Compound; Symmetry; Functional; Result
ScInTe3; Cmc21; r2SCAN+rVV10; "hydrostatic pressure coefficient of the energy gap -106 meV/GPa; calculated slope of E_g versus the natural logarithm of volume 2.64 eV; calculated dE_g^dir/d ln V 2.44 eV; bulk modulus 25.0 GPa"
Nb₂CoAu; P4/mmm; r²SCAN; "Nb 4d orbital occupancy per atom 4.4; E_F-referenced center of mass of the occupied Nb 4d partial DOS -2.23 eV; Co 3d orbital occupancy per atom 7.7; E_F-referenced center of mass of the occupied Co 3d partial DOS -2.53 eV; Au 5d orbital occupancy per atom 9.5; E_F-referenced center of mass of the occupied Au 5d partial DOS -5.19 eV"